- NbNO [I4$_{1}$md], (100) surface, film 3.9 angstroms in thickness: PBEsol conduction band minimum below the vacuum level 5.0 eV
- Al5PAs3Sb [R3m], (11-20) surface, 8.1 Å film: revTPSS conduction band minimum below the vacuum level 4.2 eV
- SnHfS$_{4}$ [Imma], (110) surface, film 7.7 angstroms in thickness: PBEsol conduction band minimum below the vacuum level 5.3 eV
- In2S3 [R-3m], sheet, 2 layers: HSE06 conduction band minimum below the vacuum level 5.6 eV